With HSE06@PBE, we obtain for the (110) zinc-blende SiGe surface (9.8-Å-thick slab passivated with hydrogen) an E_vac − E_CBM of 3.18 eV.
With GGA-PBE, we obtain for the (001) surface of TiO2-II in Pbcn (9.9 Å film) an E_vac − E_CBM of 4.46 eV. When TiO2 (rutile, P42/mnm) is measured, the electron affinity is 4 eV (single crystal, vacuum-reduced n-type, derived using Au work function 4.9 eV, Au Schottky barrier height).
Calculations on the (110) CdMgS2 surface in P4/mmm (15.9 Å thin film) with GGA-PBEsol yield an E_vac − E_CBM of 4.63 eV.
Calculations on the (11-20) surface of AlBN2 in P3m1 (4.3 Å film) with r²SCAN yield an E_vac − E_CBM of 2.96 eV.
With LDA, we obtain for the (110) surface of zinc-blende InSb in F-43m (11.7 Å film) an E_vac − E_CBM of 4.35 eV. Experiment gives the (110) surface of InSb (F-43m) an electron affinity of 4.59 eV (single crystal, (110) face, photoelectric threshold minus gap).
Calculations on the (110) AlScN2 surface in P4/mmm (4.3 Å thin film) with LDA yield an E_vac − E_CBM of 2.74 eV.
With r²SCAN, we obtain for the (11-20) surface of Ca2Zn2S3Se in P3m1 (8.3 Å film) an E_vac − E_CBM of 2.55 eV.
With GGA-PBEsol, we obtain for the (110) germanium surface in Ia-3 (7.4-Å-thick slab passivated with hydrogen) an E_vac − E_CBM of 3.87 eV.
Calculations on the (11-20) ZnMgSSe surface in P3m1 (10.0 Å thin film) with r²SCAN yield an E_vac − E_CBM of 3.20 eV.
With HSE06@PBE, we obtain for the (010) surface of GeSi2N4 in P21/m (4.4 Å film) an E_vac − E_CBM of 4.86 eV.
With GGA-PBEsol, we obtain for the (11-20) Bi2ZrSr surface in R-3m (4.3 Å thin film) an E_vac − E_CBM of 3.47 eV.
With LDA, we obtain for the (11-20) InGaPSb surface in R3m (8.5 Å thin film) an E_vac − E_CBM of 4.17 eV.
With GGA-PBE, we obtain for the (11-20) sodium lutetium sulfide surface in R-3m (5.8 Å thin film) an E_vac − E_CBM of 2.55 eV.
Calculations on the (001) surface of GaCl2 in Pnna (14.2 Å film) with GGA-PBEsol yield an E_vac − E_CBM of 3.44 eV.
Calculations on the (001) surface of rock-salt ZnO in Fm-3m (6.5 Å film) with PBEsol+D3 yield an E_vac − E_CBM of 3.75 eV. In the lab, ZnO (P63mc) shows an electron affinity of 4.4 eV (approximate value).
Calculations on a two-dimensional crystal of Ga2TeSe with r²SCAN (remark: doubtful) yield an E_vac − E_CBM of 3.54 eV.
With PBE+D3(BJ), we obtain for a sheet of AsPTe3 in C2/m (3 layers) an E_vac − E_CBM of 4.08 eV.
With r²SCAN, we obtain for a two-dimensional crystal of Al2SeS an E_vac − E_CBM of 3.87 eV.
With r²SCAN+D3(BJ), we obtain for a two-dimensional crystal of SnZrS4 in P2/m (1 layer thick) an E_vac − E_CBM of 6.25 eV.
With PBEsol+D3(BJ), we obtain for a two-dimensional crystal of Li4OI2 in I4/mmm (1 layer thick) an E_vac − E_CBM of 1.53 eV.
Calculations on a two-dimensional crystal of GeBi2S2Te2 in R3m (1 layer thick) with rev-vdW-DF2 (remark: doubtful) yield an E_vac − E_CBM of 5.41 eV.
Calculations on a two-dimensional crystal of tungsten(VI) sulfide in P4/ncc (2-layer-thick film) with HSE06@PBE yield an E_vac − E_CBM of 4.36 eV.
Calculations on the (001) anatase-type zirconium(IV) oxide surface in I41/amd (16.2 Å thin film) with TPSS yield an E_vac − E_CBM of 2.67 eV. Experimentally, ZrO2 (phase not stated) has an electron affinity of 2.4 eV.
Calculations on a two-dimensional crystal of zinc tungsten oxide in C2/c (1 layer thick) with LDA yield an E_vac − E_CBM of 4.27 eV.
With LDA, we obtain for a sheet of BN in P-6m2 (1 layer) an E_vac − E_CBM of 1.69 eV. Experimentally, BN (cubic, F-43m) has an electron affinity of -0.3 eV.
Calculations on the (100) surface of Si2CN4 in Aea2 (13.8 Å film) with optB88-vdW yield an E_vac − E_CBM of 3.06 eV.
With GGA-PBE, we obtain for the (10-11) GeSb2Se2Te2 surface in R-3m (11.0 Å thin film) an E_vac − E_CBM of 4.28 eV.
With GGA-PBE, we obtain for the (100) Ag2PAs2Br surface in Pmn21 (5.6 Å thin film) (remark: doubtful: the cells may differ in a second way, such as a distortion that only some of them made, so their differences needn't come from the stated change) an E_vac − E_CBM of 4.64 eV.
Calculations on a two-dimensional crystal of Bi2Sb2SeTe5 in Pm (1 layer thick) with r²SCAN+D3(BJ) (remark: doubtful) yield an E_vac − E_CBM of 4.23 eV.
Calculations on the (110) rubidium bromide surface in Pm-3m (5.6 Å thin film) with LDA yield an E_vac − E_CBM of 1.79 eV.
With HSE06@PBE, we obtain for the (110) indium monophosphide surface (10.4 Å thin film) an E_vac − E_CBM of 3.88 eV. Measurements on the (110) surface of InP (F-43m) find an electron affinity of 4.38 eV (single crystal, (110) face, photoelectric threshold minus gap).
Calculations on the (11-20) SnPbSSe surface in R3m (6.4 Å thin film) with HSE03 yield an E_vac − E_CBM of 3.88 eV.